Within PBEsol on r²SCAN+rVV10 geometries, perovskite CaTiO3 with 4 Sr for Ca and 4 Zr for Ti in 8 formula units (one quasi-random cell, stress-free, space group P1, pseudocubic axes a ≤ b ≤ c) (remark: not checked against measurements) is found to have a mean Born effective charge of Ti along a of 6.27 e, a mean Born effective charge of Ti along b of 5.88 e, a mean Born effective charge of Ti along c of 5.42 e, a mean Born effective charge of Zr along a of 6.03 e, a mean Born effective charge of Zr along b of 6.06 e and a mean Born effective charge of Zr along c of 5.89 e. Within PBEsol on r²SCAN+rVV10 geometries, rutile TiO2 with 1 Be for Ti and 1 W for Ti in 16 formula units (lowest arrangement found, stress-free, space group P1, the ideal rutile cell's axes a ≤ b) (remark: not checked against measurements; the rutile cell is partly reconstructed; the rutile cell can't hold a distortion that may lower it) is found to have a mean Born effective charge of Ti along a of 5.91 e, a mean Born effective charge of Ti along b of 6.05 e, a mean Born effective charge of Ti along c of 7.14 e, a mean Born effective charge of W along a of 7.98 e, a mean Born effective charge of W along b of 8.39 e and a mean Born effective charge of W along c of 6.92 e. Within PBEsol on r²SCAN+rVV10 geometries, (La, W) co-doped rutile TiO$_2$ with 2 La and 1 W on Ti sites in 16 formula units (space group P1, lowest-energy configuration sampled, fully relaxed at zero pressure, a ≤ b in the parent rutile frame) (remark: not checked against measurements; the rutile cell is partly reconstructed; the rutile cell can't hold a distortion that may lower it) is found to have a mean Born effective charge of Ti along a of 5.58 e, a mean Born effective charge of Ti along b of 5.59 e, a mean Born effective charge of Ti along c of 6.28 e, a mean Born effective charge of W along a of 7.14 e, a mean Born effective charge of W along b of 6.85 e and a mean Born effective charge of W along c of 7.42 e. Within PBEsol on r²SCAN+rVV10 geometries, (Sr, Zr) co-substituted perovskite BaTiO$_3$ (1 Sr on Ba sites and 1 Zr on Ti sites per 8 formula units) (1 SQS cell, unstressed, sp. gr. R3m, a$_{pc}$ ≤ b$_{pc}$ ≤ c$_{pc}$) (remark: not checked against measurements) is found to have a mean Born effective charge of Ti along a of 6.06 e, a mean Born effective charge of Ti along b of 6.06 e, a mean Born effective charge of Ti along c of 6.06 e, a mean Born effective charge of Zr along a of 6.70 e, a mean Born effective charge of Zr along b of 6.70 e and a mean Born effective charge of Zr along c of 6.70 e.